According to r2SCAN, Cd5PbS3Te3 (Cm, #8) has a lattice constant a of 15.24 Å, a lattice constant b of 4.409 Å and a lattice constant c of 12.66 Å.
At the r2SCAN level, BiO5RbSr2 (Immm, #71) (remark: doubtful) shows a hole mass (harmonic mean over directions) of 2.656 m_e.